Computed values

crystal & symmetry & case & theory & remark & result \\
\hline
Ru$_3$Pt$_2$Ni & P3m1 & - & PBEsol & - & mean density of states in a window of roughly ±0.2 eV centred on E$_F$ 1.256 states/eV per atom \\
chromium gallium carbide MAX phase & P6$_3$/mmc & - & BLYP & - & mean density of states in a window of roughly ±0.2 eV centred on E$_F$ 0.993 states/eV per atom \\
ScPt$_5$As & P4/mmm & lattice fixed to that of ScPt$_5$P & WC & - & mean density of states in a window of roughly ±0.2 eV centred on E$_F$ 0.213 states/eV per atom \\
YMn2Sn2 & I4/mmm & - & PBEsol & not the ground state & mean density of states in a window of roughly ±0.2 eV centred on E$_F$ 0.678 states/eV per atom; spin polarisation of the electronic states near the Fermi level -22.47 %; maximum spin magnetic moment on a single atom 2.455 μB; spin-orbit-induced magnetic anisotropy energy (positive for an easy axis) 0.256 meV per atom; magnetocrystalline anisotropy energy density (positive for an easy axis) 2.078 MJ/m³; atomic orbital magnetic moment (most magnetic element) 0.017 μB \\